Simulation summary

Compound & Space group & Theory & Result \\
\hline
La5BiS4 & C2/m & r2SCAN+rVV10 & R(450 nm) 25 %; R(550 nm) 22 %; R(633 nm) 18 %; R(650 nm) 20 % \\
ScZr₂Cu₃ & P4/mmm & DFT (r2SCAN) & formation energy per atom -0.2 eV per atom \\
Y₂AgGe & Amm2 & DFT (r2SCAN) & imaginary part of the interband dielectric function at 0.5 eV 39; imaginary part of the interband dielectric function at 0.75 eV 19; imaginary part of the interband dielectric function at 1 eV 22; imaginary part of the interband dielectric function at 1.25 eV 26; imaginary part of the interband dielectric function at 1.5 eV 17; imaginary part of the interband dielectric function at 2 eV 16 \\
LaFeB & P4/nmm & r2SCAN+rVV10 & imaginary part of the interband dielectric function at 0.5 eV 70; imaginary part of the interband dielectric function at 0.75 eV 54; imaginary part of the interband dielectric function at 1 eV 35; imaginary part of the interband dielectric function at 1.25 eV 30; imaginary part of the interband dielectric function at 1.5 eV 22; imaginary part of the interband dielectric function at 2 eV 16 \\
Sc₂AgGa₂ & P4/mbm & DFT (r2SCAN) & principal component of the electric field gradient at the scandium site -2.82 ×10²¹ V/m²; η of the EFG at Sc 0.23; modulus of the scandium nuclear quadrupole coupling e²Qq/h 15.0 MHz; Sc NQR frequency ν_NQR (highest line) 3.20 MHz; principal component of the electric field gradient at the silver site 3.42 ×10²¹ V/m²; η of the EFG at Ag 0.00 \\
K7SrBi2B15O30 & R32 & DFT (r2SCAN) & per-atom electron population of the occupied K(3p) states 6.0; barycentre of the filled part of the K 3p band referenced to the valence band edge Ev -12.60 eV; per-atom electron population of the occupied Bi(6s) states 1.8; barycentre of the filled part of the Bi 6s band referenced to the valence band edge Ev -8.08 eV; per-atom electron population of the occupied Bi(6p) states 1.2; barycentre of the filled part of the Bi 6p band referenced to the valence band edge Ev -4.57 eV \\
CsTmCdTe3 & Cmcm & r2SCAN+rVV10 & mean Bader atomic volume of cesium 39.2 Å^3; mean Bader atomic volume of thulium 16.8 Å^3; mean Bader atomic volume of cadmium 21.9 Å^3; mean Bader atomic volume of tellurium 46.6 Å^3 \\
half-Heusler URhSb & - & DFT (r2SCAN) & 6d-projected local density of states at the Fermi level per eV per uranium atom 0.044; 5f-projected local density of states at the Fermi level per eV per uranium atom 0.61; 4d-projected local density of states at the Fermi level per eV per rhodium atom 0.031; 5s-projected local density of states at the Fermi level per eV per antimony atom 0.00; 5p-projected local density of states at the Fermi level per eV per antimony atom 0.011 \\
Rb₂Ce₂US₆ & C2/m & r2SCAN+rVV10 & formation energy per atom -2.0 eV per atom \\
LaPd₃Si & P4mm & DFT (r2SCAN) & mean Bader atomic volume of lanthanum 20.8 Å^3; mean Bader atomic volume of palladium 20.1 Å^3; mean Bader atomic volume of silicon 12.9 Å^3 \\
Fe₄RhPd & F4̄3m & DFT (r2SCAN) & formation energy per atom 0.0 eV per atom \\
NaOsO₄ & I4₁/a & hybrid DFT (HSE06) & theoretical minimum vertical gap between the valence and conduction bands 2.02 eV \\
La₂NiBi₄ & P4̄m2 & r2SCAN+rVV10 & cell volume per atom 29 Å³/atom \\
C12H20 & P-1 & r2SCAN + spin-orbit coupling & valence-band spin splitting Δv 0.00 meV; linear spin-splitting coefficient for holes 0.00 eV Å; spin-splitting energy ΔE (CB) 0.00 meV; spin-splitting strength α in the conduction band 0.00 eV Å \\
LaAg₆In₆ & Immm & DFT (r2SCAN) & mean Bader atomic volume of lanthanum 24.4 Å^3; mean Bader atomic volume of silver 19.7 Å^3; mean Bader atomic volume of indium 22.3 Å^3 \\
La₂Ru₂In & C2/c & DFT (r2SCAN) & Re(ε) at 633 nm 4.3; imaginary part of the relative permittivity at 633 nm 26 \\